Crystal, Space group, Case, Theory, Result
AgNCO, "P2_1/m, #11", "Hg replacing Ag, on 1 of 8 sublattice sites", PET-OMat-S+D3(BJ) (machine-learned potential), substitution energy 0.61 eV
SnAg2S2Se, "Cmc2_1, #36", "(100) surface, thickness t = 18.3 Å", vdW-DF3-opt1, E_vac − E_VBM 5.44 eV